DFT results

Calculations on AuBaSi<sub>2</sub>P<sub>3</sub> [P2<sub>1</sub>/m] with r²SCAN yield a mean distance from the Au site to its 3 nearest neighbours of 2.457 Å.